Simulation summary

CuAl2 (I4/mcm), vanadium substituting for Cu
functional: r2SCAN
remark: not checked against measurements; it's magnetic in only some functionals
E_f − E_f,min for V sites, Cu-rich limit bounded by zero native defect formation energy: 1.30 eV
E_f − E_f,min for V sites, Al-rich limit bounded by zero native defect formation energy: 0.00 eV
formation energy relative to the most stable V site, at the midpoint of the chemical potential range: 0.63 eV